Calculated properties

Within PBEsol on HSE06 geometries, Pt_Si in 4H-SiC in P6_3mc, no. 186 (4H polytype, charge -1, spin 3/2, on the hexagonal site of Si, about C3v symmetry, nucleus: Si with 4 C at 1.84 to 1.90 Å, 3.09 Å from the atom with the most spin, mean of 6 alike) (remark: the isotropic part lacks core polarization) is found to have a ²⁹Si Fermi contact term of -3.84 MHz and an A_dip(²⁹Si) (A∥ = A_iso + 2A_dip) of -0.28 MHz.
Within HSE, Au on Si's site next to interstitial vanadium (V, which isn't a vacancy) in diamond cubic Si in Fd-3m (charge +2, spin 1, about C2v symmetry, nucleus: Si with 4 Si at 2.34 to 2.42 Å and 1 V at 2.47 Å, 2.47 Å from the atom with the most spin, mean of 2 alike) (remark: rough, as it's sensitive to the k-mesh; the isotropic part lacks core polarization) is found to have a ²⁹Si Fermi contact term of 24.7 MHz and an A_dip(²⁹Si) (A∥ = A_iso + 2A_dip) of 0.81 MHz.